First-principles data

[r2SCAN] amorphous In-Ga-Zn oxide (In:Ga:Zn = 4:1:1), O atom (bonded to 4 In; 3.12 Å from the defect) at interstitial H (charge -1; as a hydroxyl; nearest metals Zn at 2.4 Å, In at 2.5 Å, Zn at 2.7 Å, In at 2.8 Å and In at 3.0 Å) (remark: not checked against measurements; a learned potential made the glass; it may ionize in a larger cell; metals trap two of the electrons, and in HSE06 such forms are almost never as stable as charge +1; without the cell's charged background, about 0.2 eV higher per unit of positive charge; with the core hole its sign may differ): O 1s binding energy shift without final-state effects, relative to the O average in the defect-free film = -0.14 eV, ΔE_B(O 1s, initial state) with respect to the same site in the defect-free cell = 0.24 eV
[r2SCAN] amorphous In-Zn oxide (In:Zn = 2:1), O atom (bonded to 3 In and 1 Zn; 3.46 Å from the defect) at an O vacancy (charge +2; the missing O was bonded to 4 In; nearest metals In at 2.1 Å, In at 2.3 Å, In at 2.5 Å, In at 2.6 Å and In at 3.3 Å) (remark: not checked against measurements; a learned potential made the glass; without the cell's charged background, about 0.2 eV higher per unit of positive charge; with the core hole its sign may differ): O 1s binding energy shift without final-state effects, relative to the O average in the defect-free film = 0.17 eV, ΔE_B(O 1s, initial state) with respect to the same site in the defect-free cell = 0.20 eV
[r2SCAN] amorphous Ga-Zn oxide (Ga:Zn = 2:1), O atom (bonded to 3 Ga; 3.73 Å from the defect) at an O vacancy holding two H (charge +2; as one H on metal and a hydroxyl; the missing O was bonded to 2 Ga and 1 Zn; nearest metals Zn at 1.7 Å, Ga at 1.8 Å, Ga at 3.1 Å, Ga at 3.3 Å and Ga at 3.3 Å) (remark: not checked against measurements; a learned potential made the glass; includes a lasting rearrangement of the glass; without the cell's charged background, about 0.2 eV higher per unit of positive charge; with the core hole its sign may differ): O 1s binding energy shift without final-state effects, relative to the O average in the defect-free film = -0.03 eV, ΔE_B(O 1s, initial state) with respect to the same site in the defect-free cell = -0.09 eV
[r2SCAN] In-Ga-Zn oxide (amorphous, 3:2:1 metal atomic ratio), O atom (bonded to 2 In, 1 Ga and 1 Zn; 2.94 Å from the defect) at interstitial H (charge -1; as a hydroxyl; nearest metals Zn at 2.2 Å, Zn at 2.4 Å, Zn at 2.5 Å, In at 3.0 Å and In at 3.1 Å) (remark: not checked against measurements; a learned potential made the glass; the structure isn't a minimum in HSE06; it may ionize in a larger cell; metals trap two of the electrons, and in HSE06 such forms are almost never as stable as charge +1; without the cell's charged background, about 0.2 eV higher per unit of positive charge; with the core hole its sign may differ): O 1s binding energy shift without final-state effects, relative to the O average in the defect-free film = 0.18 eV, ΔE_B(O 1s, initial state) with respect to the same site in the defect-free cell = 0.16 eV
[r2SCAN] am-InGaZnO₄, O atom (bonded to 1 In, 1 Ga and 1 Zn; 2.53 Å from the defect) at an O vacancy holding one H (charge -1; as H on metal; the missing O was bonded to 1 In, 1 Ga and 1 Zn; nearest metals Ga at 1.7 Å, Zn at 1.7 Å, In at 2.4 Å, Ga at 2.6 Å and In at 2.9 Å) (remark: not checked against measurements; a learned potential made the glass; it may ionize in a larger cell; metals trap two of the electrons, and in HSE06 such forms are almost never as stable as charge +1; without the cell's charged background, about 0.2 eV higher per unit of positive charge; with the core hole its sign may differ): O 1s binding energy shift without final-state effects, relative to the O average in the defect-free film = 0.08 eV, ΔE_B(O 1s, initial state) with respect to the same site in the defect-free cell = -0.21 eV
[r2SCAN] amorphous Ga-Zn mixed oxide with a molar Ga-to-Zn ratio of 1:2, O atom (bonded to 4 Zn; 3.33 Å from the defect) at interstitial H (charge +1; as a hydroxyl; nearest metals Zn at 2.4 Å, Zn at 2.5 Å, Zn at 2.6 Å, Zn at 3.2 Å and Zn at 3.2 Å) (remark: not checked against measurements; a learned potential made the glass; without the cell's charged background, about 0.2 eV higher per unit of positive charge; with the core hole its sign may differ): O 1s binding energy shift without final-state effects, relative to the O average in the defect-free film = 0.35 eV, ΔE_B(O 1s, initial state) with respect to the same site in the defect-free cell = -0.10 eV
[r2SCAN] In-Ga-Zn oxide (amorphous, 3:1:2 metal atomic ratio), O atom (bonded to 2 In and 1 Zn; to 3 In and 1 Zn without the defect; 1.53 Å from the defect) at interstitial H (charge +1; as a hydroxyl; nearest metals Ga at 2.3 Å, In at 2.7 Å, In at 2.7 Å, In at 2.9 Å and In at 2.9 Å) (remark: not checked against measurements; a learned potential made the glass; includes a lasting rearrangement of the glass; without the cell's charged background, about 0.2 eV higher per unit of positive charge; with the core hole its sign may differ): O 1s binding energy shift without final-state effects, relative to the O average in the defect-free film = -0.45 eV, ΔE_B(O 1s, initial state) with respect to the same site in the defect-free cell = -0.06 eV
[r2SCAN] amorphous Ga-Zn mixed oxide with a molar Ga-to-Zn ratio of 1:1, O atom (bonded to 1 Ga and 2 Zn; to 1 Ga and 3 Zn without the defect; 2.42 Å from the defect) at interstitial H (charge +1; as a hydroxyl; nearest metals Zn at 2.3 Å, Zn at 2.4 Å, Zn at 2.4 Å, Zn at 2.6 Å and Ga at 3.6 Å) (remark: not checked against measurements; a learned potential made the glass; without the cell's charged background, about 0.2 eV higher per unit of positive charge; with the core hole its sign may differ): O 1s binding energy shift without final-state effects, relative to the O average in the defect-free film = -0.14 eV, ΔE_B(O 1s, initial state) with respect to the same site in the defect-free cell = -0.09 eV
[r2SCAN] amorphous Ga2O3, O atom (bonded to 3 Ga; 3.84 Å from the defect) at interstitial H (charge -1; as H on metal; nearest metals Ga at 1.5 Å, Ga at 2.5 Å, Ga at 2.8 Å, Ga at 3.0 Å and Ga at 3.2 Å) (remark: not checked against measurements; a learned potential made the glass; usually not the lowest form at this charge; includes a lasting rearrangement of the glass; without the cell's charged background, about 0.2 eV higher per unit of positive charge; with the core hole its sign may differ): O 1s binding energy shift without final-state effects, relative to the O average in the defect-free film = 0.37 eV, ΔE_B(O 1s, initial state) with respect to the same site in the defect-free cell = -0.35 eV
[r2SCAN] In-Ga-Zn oxide (amorphous, 1:3:6 metal atomic ratio), O atom (bonded to 1 Ga and 3 Zn; 3.95 Å from the defect) at an O vacancy with one H 4.0 Å away (charge -1; as H on metal; the missing O was bonded to 2 Ga and 2 Zn; the metals nearest to the vacant site are Ga at 1.3 Å, Zn at 1.8 Å, Zn at 2.0 Å, Zn at 3.1 Å and Ga at 3.6 Å) (remark: not checked against measurements; a learned potential made the glass; metals trap two of the electrons, and in HSE06 such forms are almost never as stable as charge +1; includes a lasting rearrangement of the glass; without the cell's charged background, about 0.2 eV higher per unit of positive charge; with the core hole its sign may differ): O 1s binding energy shift without final-state effects, relative to the O average in the defect-free film = -0.17 eV, ΔE_B(O 1s, initial state) with respect to the same site in the defect-free cell = -0.16 eV
[r2SCAN] In-Ga-Zn oxide (amorphous, 2:3:1 metal atomic ratio), O atom (bonded to 1 In and 2 Ga; to 2 In and 2 Ga without the defect; 1.83 Å from the defect) at an O vacancy (charge +2; the missing O was bonded to 2 In and 2 Ga; nearest metals Ga at 2.2 Å, In at 2.4 Å, In at 2.5 Å, Ga at 3.0 Å and Ga at 3.3 Å) (remark: not checked against measurements; a learned potential made the glass; without the cell's charged background, about 0.2 eV higher per unit of positive charge; with the core hole its sign may differ): O 1s binding energy shift without final-state effects, relative to the O average in the defect-free film = 0.41 eV, ΔE_B(O 1s, initial state) with respect to the same site in the defect-free cell = 0.39 eV
[r2SCAN] amorphous In-Ga mixed oxide with a molar In-to-Ga ratio of 1:1, O atom (bonded to 3 Ga; to 1 In and 3 Ga without the defect; 1.94 Å from the defect) at an O vacancy (charge 0; the missing O was bonded to 3 Ga; nearest metals Ga at 1.4 Å, Ga at 1.9 Å, Ga at 2.3 Å, In at 3.4 Å and Ga at 3.7 Å) (remark: not checked against measurements; a learned potential made the glass; with the core hole its sign may differ): O 1s binding energy shift without final-state effects, relative to the O average in the defect-free film = -0.48 eV, ΔE_B(O 1s, initial state) with respect to the same site in the defect-free cell = -0.04 eV
[r2SCAN] amorphous In-Ga mixed oxide with a molar In-to-Ga ratio of 2:1, O atom (bonded to 2 In and 1 Ga; to 2 In and 2 Ga without the defect; 3.29 Å from the defect) at interstitial H (charge -1; as a hydroxyl; nearest metals Ga at 2.4 Å, In at 2.7 Å, In at 2.8 Å, Ga at 2.8 Å and In at 3.0 Å) (remark: not checked against measurements; a learned potential made the glass; it may ionize in a larger cell; metals trap two of the electrons, and in HSE06 such forms are almost never as stable as charge +1; without the cell's charged background, about 0.2 eV higher per unit of positive charge; with the core hole its sign may differ): O 1s binding energy shift without final-state effects, relative to the O average in the defect-free film = -0.47 eV, ΔE_B(O 1s, initial state) with respect to the same site in the defect-free cell = -1.31 eV
[r2SCAN] In-Ga-Zn oxide (amorphous, 1:4:1 metal atomic ratio), O atom (neighbours Ga at 1.89 Å (which has 4 O), Ga at 1.93 Å (4 O), Ga at 1.95 Å (4 O); 2.32 Å from the defect) at an O vacancy with one H 2.5 Å away (charge +1; as H on metal; the missing O was bonded to 3 Ga; the metals nearest to the vacant site are Ga at 1.8 Å, Ga at 2.2 Å, Ga at 2.3 Å, Zn at 2.8 Å and Ga at 3.1 Å) (remark: not checked against measurements; a learned potential made the glass; without the cell's charged background, about 0.2 eV higher per unit of positive charge; with the core hole its sign may differ): O 1s binding energy shift without final-state effects, relative to the O average in the defect-free film = 0.73 eV, ΔE_B(O 1s, initial state) with respect to the same site in the defect-free cell = 0.91 eV
[r2SCAN] amorphous In-Zn mixed oxide with a molar In-to-Zn ratio of 5:1, O atom (bonded to 3 In and 1 Zn; 3.10 Å from the defect) at an O vacancy (charge 0; the missing O was bonded to 3 In; nearest metals In at 1.6 Å, In at 1.7 Å, In at 2.0 Å and In at 3.8 Å) (remark: not checked against measurements; a learned potential made the glass; with the core hole its sign may differ): O 1s binding energy shift without final-state effects, relative to the O average in the defect-free film = 0.31 eV, ΔE_B(O 1s, initial state) with respect to the same site in the defect-free cell = 0.15 eV
[r2SCAN] amorphous In-Zn mixed oxide with a molar In-to-Zn ratio of 1:2, O atom (neighbours Zn at 1.94 Å (which has 4 O), In at 2.14 Å (5 O), In at 2.19 Å (6 O), Zn at 2.50 Å (4 O); 2.73 Å from the defect) at interstitial H (charge -1; as H on metal; nearest metals Zn at 1.6 Å, Zn at 1.7 Å, Zn at 3.2 Å, Zn at 3.2 Å and Zn at 3.2 Å) (remark: not checked against measurements; a learned potential made the glass; usually not the lowest form at this charge; without the cell's charged background, about 0.2 eV higher per unit of positive charge; with the core hole its sign may differ): O 1s binding energy shift without final-state effects, relative to the O average in the defect-free film = -0.35 eV, ΔE_B(O 1s, initial state) with respect to the same site in the defect-free cell = -0.65 eV
[r2SCAN] amorphous In-Ga mixed oxide with a molar In-to-Ga ratio of 1:2, O atom (bonded to 2 In and 1 Ga; 3.09 Å from the defect) at interstitial H (charge -1; as a hydroxyl; nearest metals Ga at 2.4 Å, In at 2.8 Å, Ga at 2.9 Å, Ga at 3.1 Å and Ga at 3.4 Å) (remark: not checked against measurements; a learned potential made the glass; metals trap two of the electrons, and in HSE06 such forms are almost never as stable as charge +1; without the cell's charged background, about 0.2 eV higher per unit of positive charge; with the core hole its sign may differ): O 1s binding energy shift without final-state effects, relative to the O average in the defect-free film = 0.21 eV, ΔE_B(O 1s, initial state) with respect to the same site in the defect-free cell = -0.03 eV
[r2SCAN] amorphous In-Ga mixed oxide with a molar In-to-Ga ratio of 3:1, O atom (bonded to 4 In; 2.28 Å from the defect) at an O vacancy (charge +2; the missing O was bonded to 4 In; nearest metals In at 2.1 Å, In at 2.2 Å, In at 2.4 Å, In at 2.6 Å and In at 3.5 Å) (remark: not checked against measurements; a learned potential made the glass; the structure isn't a minimum in HSE06; without the cell's charged background, about 0.2 eV higher per unit of positive charge; with the core hole its sign may differ): O 1s binding energy shift without final-state effects, relative to the O average in the defect-free film = -0.04 eV, ΔE_B(O 1s, initial state) with respect to the same site in the defect-free cell = 0.21 eV
[r2SCAN] In-Ga-Zn oxide (amorphous, 1:2:1 metal atomic ratio), O atom (bonded to 2 In and 1 Ga; 2.64 Å from the defect) at an O vacancy holding one H (charge +1; as H on metal; the missing O was bonded to 1 In and 2 Ga; nearest metals Ga at 1.8 Å, In at 2.3 Å, Zn at 2.8 Å, Zn at 2.8 Å and Zn at 3.1 Å) (remark: not checked against measurements; a learned potential made the glass; without the cell's charged background, about 0.2 eV higher per unit of positive charge; with the core hole its sign may differ): O 1s binding energy shift without final-state effects, relative to the O average in the defect-free film = -0.12 eV, ΔE_B(O 1s, initial state) with respect to the same site in the defect-free cell = 0.12 eV
[r2SCAN] In-Ga-Zn oxide (amorphous, 1:3:2 metal atomic ratio), O atom (bonded to 1 In, 1 Ga and 1 Zn; 2.47 Å from the defect) at interstitial H (charge -1; as H on metal; nearest metals In at 1.8 Å, In at 2.3 Å, Ga at 2.4 Å, Ga at 2.7 Å and Ga at 3.1 Å) (remark: not checked against measurements; a learned potential made the glass; usually not the lowest form at this charge; includes a lasting rearrangement of the glass; without the cell's charged background, about 0.2 eV higher per unit of positive charge; with the core hole its sign may differ): O 1s binding energy shift without final-state effects, relative to the O average in the defect-free film = -0.33 eV, ΔE_B(O 1s, initial state) with respect to the same site in the defect-free cell = -0.35 eV
[r2SCAN] amorphous Ga-Zn oxide (Ga:Zn = 5:1), O atom (bonded to 2 Ga and 1 Zn; 2.51 Å from the defect) at interstitial H (charge -1; as H on metal; nearest metals Zn at 1.7 Å, Ga at 1.7 Å, Zn at 2.5 Å, Ga at 2.9 Å and Ga at 3.1 Å) (remark: not checked against measurements; a learned potential made the glass; usually not the lowest form at this charge; without the cell's charged background, about 0.2 eV higher per unit of positive charge; with the core hole its sign may differ): O 1s binding energy shift without final-state effects, relative to the O average in the defect-free film = -0.04 eV, ΔE_B(O 1s, initial state) with respect to the same site in the defect-free cell = -0.29 eV
[r2SCAN] amorphous In-Ga-Zn oxide (In:Ga:Zn = 1:1:2), O atom (bonded to 2 In and 2 Zn; 3.92 Å from the defect) at an O vacancy with one H 3.1 Å away (charge -1; as H on metal; the missing O was bonded to 2 Ga and 1 Zn; the metals nearest to the vacant site are In at 1.8 Å, Zn at 2.1 Å, Ga at 2.7 Å, In at 3.0 Å and Ga at 3.1 Å) (remark: not checked against measurements; a learned potential made the glass; it may ionize in a larger cell; metals trap two of the electrons, and in HSE06 such forms are almost never as stable as charge +1; without the cell's charged background, about 0.2 eV higher per unit of positive charge; with the core hole its sign may differ): O 1s binding energy shift without final-state effects, relative to the O average in the defect-free film = -0.29 eV, ΔE_B(O 1s, initial state) with respect to the same site in the defect-free cell = -0.42 eV
[r2SCAN] amorphous In-Ga-Zn oxide (In:Ga:Zn = 2:1:1), O atom (bonded to 2 In and 1 Zn; 2.79 Å from the defect) at an O vacancy holding one H (charge -1; as H on metal; the missing O was bonded to 1 In, 1 Ga and 1 Zn; nearest metals Ga at 1.5 Å, In at 1.9 Å, Zn at 2.4 Å, Ga at 3.4 Å and Ga at 3.6 Å) (remark: not checked against measurements; a learned potential made the glass; it may ionize in a larger cell; metals trap two of the electrons, and in HSE06 such forms are almost never as stable as charge +1; without the cell's charged background, about 0.2 eV higher per unit of positive charge; with the core hole its sign may differ): O 1s binding energy shift without final-state effects, relative to the O average in the defect-free film = -0.33 eV, ΔE_B(O 1s, initial state) with respect to the same site in the defect-free cell = 0.01 eV
[r2SCAN] amorphous In-Zn oxide (In:Zn = 1:1), O atom (bonded to 3 In and 1 Zn; 2.90 Å from the defect) at interstitial H (charge +1; as a hydroxyl; nearest metals Zn at 2.5 Å, Zn at 2.5 Å, Zn at 2.5 Å, In at 2.7 Å and In at 2.8 Å) (remark: not checked against measurements; a learned potential made the glass; includes a lasting rearrangement of the glass; without the cell's charged background, about 0.2 eV higher per unit of positive charge; with the core hole its sign may differ): O 1s binding energy shift without final-state effects, relative to the O average in the defect-free film = 0.17 eV, ΔE_B(O 1s, initial state) with respect to the same site in the defect-free cell = 0.05 eV
[r2SCAN] amorphous In-Ga oxide (In:Ga = 1:5), O atom (bonded to 1 In and 3 Ga; 2.81 Å from the defect) at an O vacancy holding one H (charge +1; as H on metal; the missing O was bonded to 1 In and 2 Ga; nearest metals Ga at 2.0 Å, In at 2.1 Å, Ga at 3.0 Å, Ga at 3.1 Å and Ga at 3.6 Å) (remark: not checked against measurements; a learned potential made the glass; without the cell's charged background, about 0.2 eV higher per unit of positive charge; with the core hole its sign may differ): O 1s binding energy shift without final-state effects, relative to the O average in the defect-free film = 0.83 eV, ΔE_B(O 1s, initial state) with respect to the same site in the defect-free cell = 0.02 eV